DFT results

isolated slab of 2 cation layers cleaved from bulk α-Ga2O3 (corundum, R-3c) along the (11-20) plane, indices in the a, b, c = 5.0, 5.0, 13.4 Å setting, adsorbate-free by r2SCAN+rVV10 (remark: not checked against measurements) -> energy of the crystal that it was cut from relative to the bulk β (C2/m) phase -1.3 meV per cation